rev-vdW-DF2 predicts that La8P4SeS2 (C2/m) (remark: doubtful: it includes the strain energy of another functional's geometry) has an energy of mixing from La8P4S3 and La8P4Se3 in the C2/m structure of -0.481 meV/atom.

rev-vdW-DF2 predicts that La₈P₄Se₂S (C2/m, monoclinic) (remark: doubtful: it includes the strain energy of another functional's geometry) has an energy of mixing from La8P4S3 and La8P4Se3 in the C2/m structure of 6.497 meV/atom.